Computed values

* MnNaAs (P4/nmm, no. 129): r2SCAN magnetic moment 0.0 Bohr magnetons per atom